Simulation summary

compound & functional & result \\
\hline
pyrochlore Bi$_{2}$Ir$_{2}$O$_{7}$(100)/HfO$_{2}$(010) [Pbca] & r2SCAN+rVV10 & minimum distance across the interface d$_{min}$ 2.02 angstrom; potential step due to the interface dipole -1.49 eV \\
rhombohedral SrSn$_{2}$As$_{2}$(0001)/chalcopyrite-type CuPN$_{2}$(110) & r2SCAN+rVV10 & minimum distance across the interface d$_{min}$ 2.20 angstrom; potential step due to the interface dipole -1.34 eV \\
cubic C(100) on top of Cu2ZnGeS4(001) & r2SCAN+rVV10 & minimum distance across the interface d$_{min}$ 1.92 angstrom \\
1T'-MoTe$_{2}$(001)/monoclinic LuTaO$_{4}$(11-1) & r2SCAN+rVV10 & minimum distance across the interface d$_{min}$ 3.11 angstrom; potential step due to the interface dipole -0.64 eV \\
hexagonal BaAg$_{5}$(11-21)/triclinic HfZrO$_{4}$(001) [baddeleyite (001)] & r2SCAN+rVV10 & minimum distance across the interface d$_{min}$ 2.42 angstrom; potential step due to the interface dipole -0.70 eV \\
P213 RhSi(110) on P-4m2 AlInP2(112) [zincblende (110)] & r2SCAN+rVV10 & minimum distance across the interface d$_{min}$ 2.21 angstrom; potential step due to the interface dipole 0.45 eV \\
antiperovskite Ti$_{3}$AlN(100)/zircon-type ZrSiO$_{4}$(110) & r2SCAN+rVV10 & minimum distance across the interface d$_{min}$ 1.89 angstrom; potential step due to the interface dipole 0.02 eV \\
cubic Ba$_{3}$SnO(111)/fluorite CaF$_{2}$(111) & r2SCAN+rVV10 & minimum distance across the interface d$_{min}$ 2.25 angstrom; potential step due to the interface dipole -0.43 eV \\
Pnma IrSi(010) on F-43m ZnSe(110) & r2SCAN+rVV10 & minimum distance across the interface d$_{min}$ 2.43 angstrom; potential step due to the interface dipole 0.32 eV \\
Fm-3m HfN(100) on Cmce Ba5Sb4(001) & r2SCAN+rVV10 & minimum distance across the interface d$_{min}$ 2.81 angstrom; potential step due to the interface dipole 0.23 eV \\
TiSi$_{2}$(111) [Fddd]/tetragonal MgF$_{2}$(100) & r2SCAN+rVV10 & minimum distance across the interface d$_{min}$ 2.62 angstrom; potential step due to the interface dipole -0.07 eV \\
Cmcm TiSi2(021) on F-43m ZnS(110) & r2SCAN+rVV10 & minimum distance across the interface d$_{min}$ 2.17 angstrom; potential step due to the interface dipole 0.38 eV \\
B2 HoRh(110)/tetragonal Cu$_{2}$CdSiTe$_{4}$(110) & r2SCAN+rVV10 & minimum distance across the interface d$_{min}$ 2.46 angstrom; potential step due to the interface dipole -1.09 eV \\
P63/mmc Mg(10-11) on Pnma Ca2Si(001) & r2SCAN+rVV10 & minimum distance across the interface d$_{min}$ 2.81 angstrom; potential step due to the interface dipole 1.49 eV \\
rhombohedral Y$_{2}$C(0001)/rhombohedral Al$_{2}$O$_{3}$(0001) & r2SCAN+rVV10 & minimum distance across the interface d$_{min}$ 2.71 angstrom; potential step due to the interface dipole 1.95 eV \\
cubic ZrRu(100)/cubic Lu$_{2}$O$_{3}$(100) & r2SCAN+rVV10 & minimum distance across the interface d$_{min}$ 2.07 angstrom; potential step due to the interface dipole 2.08 eV \\